Calculated properties

r2SCAN+rVV10 gives Ca/Si co-doped rocksalt Al<sub>0.67</sub>Sc<sub>0.33</sub>N with 2.08% Ca and 2.08% Si on the cation sites (0 GPa, Al<sub>30</sub>Sc<sub>16</sub>SiCaN<sub>48</sub> quasirandom supercell, single configuration) an effective coordination number of Si of 6.0, a mean bond length of Si of 1.973 Å, an effective coordination number of N of 5.7 and a mean bond length of N of 2.097 Å.